Computed values

Compound & System & Functional & Remark & Sublimation enthalpy at 298 K [kJ/mol] \\
\hline
sublimation In2(mmp)2(Me)4(s) → In2(mmp)2(Me)4(g) & molecular crystal in the P21/c structure, primitive cell of 2 formula units & r2SCAN+rVV10//rev-vdW-DF2 & the same calculation in rev-vdW-DF2 missed its lab check on differences between like compounds & 123.0 \\
VF$_5$ sublimation & chain structure, space group Pnma, 8 formula units per primitive cell & PBE0-D4//rev-vdW-DF2 & the same calculation in rev-vdW-DF2 missed its lab check on differences between like compounds & 33.5 \\
sublimation Ga2(C7H10F6NO2)2(Me)4(s) → Ga2(C7H10F6NO2)2(Me)4(g) (C7H10F6NO2 has SMILES COCCNCC([O-])(C(F)(F)F)C(F)(F)F) & molecular solid in P21/c, primitive cell of 2 formula units, assumed to pack like the corresponding indium compound & PBE0-D4//rev-vdW-DF2 & the same calculation in rev-vdW-DF2 missed its lab check on differences between like compounds; the molecule's bonds changed as the crystal relaxed, so its structure may be wrong; the molecule's bonding changes as it leaves the crystal & 139.6 \\
solid Ba(C5Me5)2(thf)2 & molecular crystal in the C2/c structure, primitive cell of 4 formula units & r2SCAN-D4//rev-vdW-DF2 & the same calculation in rev-vdW-DF2 missed its lab check on differences between like compounds & 165.6 \\